Calculated properties

a-InGaO (In:Ga = 1:5), O vacancy holding one H (charge 0; as H on metal; the missing O was bonded to 3 Ga; nearest metals Ga at 1.8 Å, Ga at 2.1 Å, Ga at 2.1 Å, In at 3.2 Å and Ga at 3.4 Å) / HSE06 on r2SCAN geometries (remark: not checked against measurements; a learned potential made the glass; it may ionize in a larger cell; this form is never the stable one in HSE06) / standard deviation of the whole ESR pattern from In, Ga and H hyperfine splittings 81.7 mT / standard deviation of the whole ESR pattern from In, Ga and H hyperfine splittings (without the nucleus that adds most) 21.9 mT / participation ratio of the spin (as a share of a cell of about 180 atoms) 0.039
amorphous 1:2:1 indium-gallium-zinc oxide, O vacancy with one H 2.0 Å away (charge 0; as H on metal; the missing O was bonded to 2 Ga and 1 Zn; the metals nearest to the vacant site are Ga at 1.6 Å, Zn at 2.1 Å, Ga at 2.3 Å, Ga at 3.1 Å and Zn at 3.1 Å) / HSE06 on r2SCAN geometries (remark: not checked against measurements; a learned potential made the glass; this form is never the stable one in HSE06) / standard deviation of the whole ESR pattern from In, Ga and H hyperfine splittings 59.9 mT / standard deviation of the whole ESR pattern from In, Ga and H hyperfine splittings (without the nucleus that adds most) 4.1 mT / participation ratio of the spin (as a share of a cell of about 170 atoms) 0.037
a-GaZnO (Ga:Zn = 5:1), O vacancy (charge +1) / r2SCAN (remark: not checked against measurements; a learned potential made the glass; such forms are almost never the stable ones; some sites may ionize in a larger cell; some sites aren't minima in HSE06) / standard deviation of the whole ESR pattern from In, Ga and H hyperfine splittings (mean over 32 sites) 96.4 mT / standard deviation of the whole ESR pattern from In, Ga and H hyperfine splittings (lowest of 32 sites) 41.3 mT / standard deviation of the whole ESR pattern from In, Ga and H hyperfine splittings (highest of 32 sites) 170.4 mT / scatter (1σ) of the standard deviation of the whole ESR pattern from In, Ga and H hyperfine splittings (over 32 sites) 35.4 mT
amorphous 2:1:3 indium-gallium-zinc oxide, O vacancy holding one H (charge 0; as H on metal; the missing O was bonded to 1 In and 2 Zn; nearest metals Zn at 1.9 Å, In at 2.2 Å, Zn at 2.2 Å, In at 2.8 Å and Zn at 3.1 Å) / r2SCAN (remark: not checked against measurements; a learned potential made the glass; it may ionize in a larger cell; this form is never the stable one in HSE06) / standard deviation of the whole ESR pattern from In, Ga and H hyperfine splittings 18.9 mT / standard deviation of the whole ESR pattern from In, Ga and H hyperfine splittings (without the nucleus that adds most) 15.9 mT / participation ratio of the spin (as a share of a cell of about 160 atoms) 0.038
a-GaZnO (Ga:Zn = 1:1), O vacancy holding one H (charge 0; as H on metal; the missing O was bonded to 3 Ga; nearest metals Ga at 1.9 Å, Ga at 2.0 Å, Ga at 2.4 Å, Zn at 2.9 Å and Zn at 3.4 Å) / r2SCAN (remark: not checked against measurements; a learned potential made the glass; it may ionize in a larger cell; this form is never the stable one in HSE06) / standard deviation of the whole ESR pattern from In, Ga and H hyperfine splittings 137.1 mT / standard deviation of the whole ESR pattern from In, Ga and H hyperfine splittings (without the nucleus that adds most) 53.6 mT / participation ratio of the spin (as a share of a cell of about 160 atoms) 0.036
a-InZnO (In:Zn = 5:1), O vacancy with one H 3.6 Å away (charge 0; as H on metal; the missing O was bonded to 4 In; the metals nearest to the vacant site are In at 2.0 Å, In at 2.2 Å, In at 2.4 Å, In at 2.5 Å and In at 3.5 Å) / LAK on r2SCAN geometries (remark: not checked against measurements; a learned potential made the glass; it may ionize in a larger cell; this form is never the stable one in HSE06) / standard deviation of the whole ESR pattern from In, Ga and H hyperfine splittings 171.1 mT / standard deviation of the whole ESR pattern from In, Ga and H hyperfine splittings (without the nucleus that adds most) 87.0 mT / participation ratio of the spin (as a share of a cell of about 170 atoms) 0.099